Computed values

harmonic transition-state theory on optB88-vdW//rev-vdW-DF2 gives the reaction Mo(N(CH3)2)3(NH)* → Mo(N(CH3)2)2(NH)* + N(CH3)2* on Mo/N-terminated β-Mo2N(001) (remark: the same calculation in rev-vdW-DF2 missed its lab check on barriers) a log10(k_f/s⁻¹) at 200 °C of 5.1, a log10(k_f/s⁻¹) at 300 °C of 6.6, a log10(k_f/s⁻¹) at 400 °C of 7.7 and a base-10 logarithm of the per-site reverse rate constant in s⁻¹ at 300 °C and unit coverages of 8.1.

PBEsol on HSE06 geometries gives Mn on Ga's site next to Sn on Ga's site in wurtzite GaN (P63mc) (charge 0, spin 5/2, about C1 symmetry, nucleus: Mn with 4 N at 2.05 to 2.09 Å, part of the defect and with the most spin) (remark: transition-metal guests' couplings missed their lab check; the orbital term is left out, and may be large) an A_iso(⁵⁵Mn) of -83.7 MHz and a ⁵⁵Mn dipolar HFC constant (A∥ − A_iso)/2 of -0.45 MHz.

HSE06 on r²SCAN geometries gives an O atom (bonded to 1 In and 2 Zn at 1.92 to 2.05 Å) in amorphous multicomponent oxide with In, Ga and Zn cations in a mole ratio of 1:3:2 (defect-free, melt-quenched sample 6) (remark: such values missed their lab check; a learned potential made the glass) an oxygen-17 quadrupolar coupling C_Q of 4.95 MHz.

TASK gives missing O atom near the interface of an Al2SiO5 film on GaN(0001) (4.0 Å into amorphous Al2SiO5 from interface 1 (Ga face, (0001), of GaN against Al2SiO5), site bonded to 2 Al + 1 Si) (remark: one site in one model; a nearby site is lower; a lower state of another sort isn't counted; includes a wider rearrangement of the stack; a lower structure may be missing; the same calculation in HSE06 missed its lab check) an effective U for charge state +1 of -0.85 eV.

rev-vdW-DF2 gives the reaction Ti(CH3)Cl3* → Ti(CH2)Cl3* + H* on Al-terminated Al3Ti(110) precovered with 17.1 H per nm² (1.4 nm² cell) (remark: this method missed its lab check on clean surfaces' barriers; the search may have missed a lower arrangement of the layer; a lower path may have been missed; any barrier to entering the layer is left out) an E_TS relative to the gas-phase reactant of 0.17 eV.

DD-r²SCAN gives a Sn_Ga-V_Zn pair in monoclinic indium gallium zinc oxide (P2/m) (cation-ordered cell, M = 1 μB at charge 0, M = 0 μB at charge -1) (remark: one charge is never the lowest (negative U); such values missed their lab check) a vertical emission energy for radiative electron capture at charge state 0 of 1.33 eV, a Franck-Condon photoionization energy for electron release from charge -1 of 3.62 eV, a vertical PL energy, valence band hole captured by the defect at q = -1 of 0.47 eV and an E_opt (vertical), hole photoionization to the valence band from charge 0 of 2.76 eV.

r²SCAN ΔSCF on r²SCAN+rVV10 geometries predicts that a surface O atom (bonded to 2 Zr, and to C of the adsorbate; level with the adsorbate-free surface's top heavy atom) beside intact adsorbed acetone on clean (-111) face of ZrO2 in the monoclinic phase (surface coverage 0.75 nm⁻²) (remark: its lab check passed, but had no case like this; a bond of the surface opens) has an E_B(O 1s) (adsorbate-free surface E_vac = 0, calibrated to one experimental line) of 536.26 eV, an oxygen 1s core-electron binding energy shift (ΔCEBE) from the same level in the substrate of 1.11 eV, an initial-state contribution to the substrate-referenced oxygen 1s binding-energy shift of 0.60 eV and an O 1s XPS shift due to final-state effects, measured from the substrate's own peak of 0.51 eV.

RPBE gives a 5-atom Zn cluster on Co(0001) (lowest flat-lying form) a shortest intracluster Zn–Zn distance of 2.65 Å, a shortest distance to a surface Co atom of 2.47 Å, a net Bader charge of the cluster of 0.42 e, a cluster net spin magnetic moment from Hirshfeld analysis of 0.1 μB and an E_adh (vs. isolated cluster at its as-adsorbed geometry, positive if bound) of 5.24 eV.

r²SCAN on HSE06 geometries gives a P_Si-Sn_Si pair in α-quartz silicon dioxide (charge 0, spin 1/2, about C1 symmetry, nucleus: Sn with 4 O at 1.96 to 2.17 Å, part of the defect and with the most spin) an atomic spin population (Voronoi partitioning) of 0.471 electrons.

RPBE//rev-vdW-DF2 predicts that the reaction RhCl(PF3)2* → RhCl(PF3)* + PF3* on Rh(211) precovered with 7.3 CO per nm² (1.78 nm² cell) has an E_TS relative to the gas-phase reactant of -0.02 eV.

HSE06 predicts that C on O's site next to Sn on Hf's site in monoclinic HfO2 (P21/c) (on the O site with 4 Hf neighbours at a mean 2.20 Å, net spin 2 μB at charge 0 and 1 μB at charge -1, in a metastable form at charge 0) (remark: one charge is never the lowest (negative U); such energies were too low in their lab check) has a vertical emission energy for radiative electron capture at charge state 0 of 2.10 eV and a Franck-Condon photoionization energy for electron release from charge -1 of 4.08 eV.

r2SCAN predicts that an O atom (bonded to 4 In; 3.01 Å from the defect) at interstitial H (charge -1; as a hydroxyl; nearest metals In at 2.6 Å, In at 2.6 Å, In at 2.6 Å, Ga at 2.7 Å and Zn at 2.9 Å) in amorphous multicomponent oxide with In, Ga and Zn cations in a mole ratio of 5:1:6 (remark: not checked against measurements; a learned potential made the glass; it may ionize in a larger cell; metals trap two of the electrons, and in HSE06 such forms are almost never as stable as charge +1; includes a lasting rearrangement of the glass; without the cell's charged background, about 0.2 eV higher per unit of positive charge; with the core hole its sign may differ) has an initial-state contribution to the O 1s binding energy shift from the average over O atoms in the defect-free film of -0.07 eV and a defect-induced initial-state shift in the O 1s binding energy of the same atom of -0.14 eV.